compound	symmetry	system	theory	remark	result
parkerite-type Pd3Bi2Se2	-	structure relaxed with r2SCAN, axes chosen so that a > b > c	r2SCAN with spin–orbit coupling + Boltzmann transport with a constant relaxation time	the same calculation in r2SCAN missed its lab check on Hall coefficients for a constant mean free path; the mean Hall coefficient's sign depends on the scattering that is assumed	directional mean of the ordinary Hall coefficient for ωcτ ≪ 1 at 295 K (RH < 0 for electrons) 0.551 ×10⁻¹⁰ m³/C
SrNi2As2	I4/mmm	r2SCAN structure	PBEsol + Boltzmann transport with a constant relaxation time	the same calculation in r2SCAN missed its lab check on Hall coefficients for a constant mean free path; so anisotropic that a polycrystal's value can lie far from the mean	low-field ordinary Hall constant at 295 K for a field applied along the a direction (positive if hole-like) 1.18 ×10⁻¹⁰ m³/C; ordinary weak-field Hall coefficient at 295 K with the field along the c axis (negative for electron-like carriers) -1.08 ×10⁻¹⁰ m³/C; directional mean of the ordinary Hall coefficient for ωcτ ≪ 1 at 295 K (RH < 0 for electrons) 0.423 ×10⁻¹⁰ m³/C